Simulation summary

DFT (r2SCAN) run on Sn₆SSe₃Te₂ (C2/m) finished: minimum first-shell distance around Te = 3.075 Å, longest Te–neighbour distance in the first coordination sphere = 3.190 Å
rev-vdW-DF2 run on thallium tin telluride (Tl₂SnTe₃) (C2/m) finished: minimum first-shell distance around Te = 2.760 Å, longest Te–neighbour distance in the first coordination sphere = 2.850 Å
PBE+D3(BJ) run on Bi4Sb2Te9 (C2/m) finished: minimum first-shell distance around Te = 2.998 Å, longest Te–neighbour distance in the first coordination sphere = 3.240 Å
DFT (r2SCAN) run on HgZn₇SeTe₇ (Pm) finished: minimum first-shell distance around Te = 2.624 Å, longest Te–neighbour distance in the first coordination sphere = 2.785 Å
rev-vdW-DF2 run on MgGeTe3 (Pm) finished: minimum first-shell distance around Te = 2.785 Å, longest Te–neighbour distance in the first coordination sphere = 3.174 Å
DFT (r2SCAN) run on Hf₂Sn₂S₇Te (Cm) finished: minimum first-shell distance around Te = 2.816 Å, longest Te–neighbour distance in the first coordination sphere = 2.952 Å
DFT (PBE) run on Cd₃SSeTe (Cm) finished: minimum first-shell distance around Te = 2.788 Å, longest Te–neighbour distance in the first coordination sphere = 2.868 Å
PBE+D3(BJ) run on rhenium tungsten molybdenum telluride (Re₂WMoTe₈) (Pm) finished: minimum first-shell distance around Te = 2.657 Å, longest Te–neighbour distance in the first coordination sphere = 2.814 Å
PBE+D3(BJ) run on palladium nickel telluride (PdNiTe₄) (P2/m) finished: minimum first-shell distance around Te = 2.582 Å, longest Te–neighbour distance in the first coordination sphere = 2.699 Å
DFT (PBEsol) run on magnesium palladium telluride (MgPdTe₄) (P2₁/c) finished: minimum first-shell distance around Te = 2.668 Å, longest Te–neighbour distance in the first coordination sphere = 2.981 Å
DFT (r2SCAN) run on In5Ga3Te8 (C2) finished: minimum first-shell distance around Te = 2.645 Å
DFT (PBEsol) run on MgMnTe2 (Cm) finished: minimum first-shell distance around Te = 2.677 Å, longest Te–neighbour distance in the first coordination sphere = 2.801 Å
PBE+D3(BJ) run on titanium molybdenum vanadium telluride (TiMo₂VTe₈) (Pm) finished: minimum first-shell distance around Te = 2.647 Å, longest Te–neighbour distance in the first coordination sphere = 2.833 Å
r²SCAN+D3(BJ) run on ordered Sb₂S₁.₅Te₁.₅ (C2/m) finished: minimum first-shell distance around Te = 2.955 Å, longest Te–neighbour distance in the first coordination sphere = 3.094 Å
DFT (PBE) run on Ge3Sc2Se3Te3 (C2/m) finished: minimum first-shell distance around Te = 2.855 Å, longest Te–neighbour distance in the first coordination sphere = 3.039 Å
PBE+D3(BJ) run on In5Ga3Te3Se5 (Cm) finished: minimum first-shell distance around Te = 2.668 Å, longest Te–neighbour distance in the first coordination sphere = 2.822 Å
PBE+D3(BJ) run on 1T'-TaTe₂ (C2/m) finished: minimum first-shell distance around Te = 2.670 Å, longest Te–neighbour distance in the first coordination sphere = 2.893 Å
DFT (r2SCAN) run on Ge₆SSe₃Te₂ (C2/m) finished: minimum first-shell distance around Te = 2.841 Å, longest Te–neighbour distance in the first coordination sphere = 3.027 Å
DFT (PBE) run on ordered ZnSe₀.₇₅Te₀.₂₅ (Cm) finished: minimum first-shell distance around Te = 2.619 Å, longest Te–neighbour distance in the first coordination sphere = 2.652 Å
DFT (PBE) run on SnGeSb₄Te₈ (C2/m) finished: minimum first-shell distance around Te = 2.971 Å, longest Te–neighbour distance in the first coordination sphere = 3.360 Å
PBE+D3(BJ) run on ordered MoS₀.₇₅Te₁.₂₅ (Pm) finished: minimum first-shell distance around Te = 2.695 Å, longest Te–neighbour distance in the first coordination sphere = 2.776 Å
DFT (PBEsol) run on magnesium cadmium mercury telluride (MgCd₂HgTe₄) (Cm) finished: minimum first-shell distance around Te = 2.783 Å, longest Te–neighbour distance in the first coordination sphere = 2.822 Å
DFT (PBE) run on Pb4Sn3Te7 (C2/m) finished: minimum first-shell distance around Te = 3.207 Å, longest Te–neighbour distance in the first coordination sphere = 3.289 Å